Simulation summary

PW6B95-D3(BJ)//ωB97X-D3(BJ) run on reaction of Cu(iPr-amd) with O in the gas phase to form Cu(CH3CH(CH3)NC(CH2)NCH(CH3)CH3) + OH, iPr-amd: N,N'-diisopropylacetamidinate (remark: the same calculation in ωB97M-V missed its lab check on transition metals' reaction enthalpies) finished: enthalpy change from reactants to products at 298 K = -28.2 kJ/mol
optB88-vdW on rev-vdW-DF2 geometries run on bare TiN(100) surface, ordered monolayer of the amine C4H11N (R-NH2 → RNH2*, R = butyl), coverage 3.2 molecules nm⁻², 2 per surface cell (remark: not checked against measurements) finished: energy of reaction per attached molecule starting from the unfunctionalised substrate and the gas (negative if downhill) = -1.37 eV
r²SCAN run on amorphous indium-zinc oxide (2:1 In:Zn), O atom (bonded to 3 In and 1 Zn; 2.80 Å from the defect) at interstitial H (charge +1; as a hydroxyl; nearest metals Zn at 2.5 Å, In at 2.6 Å, In at 2.6 Å, Zn at 2.7 Å and In at 2.8 Å) (remark: not checked against measurements; a learned potential made the glass; without the cell's charged background, about 0.2 eV higher per unit of positive charge; with the core hole its sign may differ) finished: initial-state chemical shift of the O 1s binding energy from its mean in the defect-free film = 0.19 eV, ΔE_B(O 1s, initial state) with respect to the same site in the defect-free cell = -0.02 eV
r2SCAN with a full core hole run on amorphous indium-gallium oxide (2:1 In:Ga), O atom (neighbours Ga at 2.10 Å (which has 5 O), In at 2.13 Å (6 O), In at 2.15 Å (6 O), In at 2.22 Å (6 O)), pristine, quenched model 5, 1 eV broadening, energies calibrated against the measured ZnO peak (remark: such values missed their lab check; a learned potential made the glass) finished: E_onset (O K-edge, σ = 0.25 Mb) = 531.95 eV, O K-edge XAS centroid (528–548 eV) = 538.44 eV, oxygen K-edge absorption peak energy (1st of 3 peaks) = 533.8 eV, absorption peak position E_peak at the O K edge (peak 2 of 3) = 536.6 eV, O K-edge absorption peak energy (3rd of 3 peaks) = 539.2 eV